crystal & space group & case & functional & remark & highest phonon wavenumber at q = 0 (without LO–TO splitting) [cm-1] \\
\hline
MgZr2Rh & P4mm & +0.5% uniaxial strain along [110] & HSE06 & without LO-TO splitting & 285 \\
hexagonal Al₃PtZr₃Si₂ & P-62m, No. 189 & - & PET-OMat-S (machine-learned potential) & without LO-TO splitting & 346 \\
orthorhombic BaGe₂O₃ & Imma, No. 74 & - & PBEsol & without LO-TO splitting & 646 \\
monoclinic Al₄AgMg & C2/m, No. 12 & (001)-plane biaxial strain: +1.6% & PBEsol & without LO-TO splitting & 312 \\
tetragonal SmSb₂O₄Br & P4/mmm, No. 123 & - & PBEsol & without LO-TO splitting & 511 \\
tetragonal ordered BeCdS₀.₅Te₁.₅ & P-4m2, No. 115 & lattice fixed to that of Be₂Zn₂STe₃ & r2SCAN & without LO-TO splitting & 508 \\
orthorhombic ordered In₀.₂₅Ga₀.₇₅Sb₀.₇₅As₀.₂₅ & Pmm2, No. 25 & uniaxially strained by +1.5% along [100] & SOGGA & without LO-TO splitting & 237 \\
Mg2CdZnTe4 & Cm & -0.75% uniaxial strain along [010] & PBEsol & without LO-TO splitting & 265 \\
trigonal TlPbRbBr₆ & P312, No. 149 & - & r2SCAN & without LO-TO splitting & 145 \\
GdSnO & P4/nmm & - & HSE06 & without LO-TO splitting & 490 \\
monoclinic ordered Cs₀.₅Rb₀.₅H₂P & Pm, No. 6 & - & MACE-MPA-0+D3(BJ) (machine-learned potential) & doubtful: it relaxed to a cell whose proportions differ from the given one's by over 8%; without LO-TO splitting & 2203 \\
LaCuAs & P63/mmc & - & PBEsol & without LO-TO splitting & 244 \\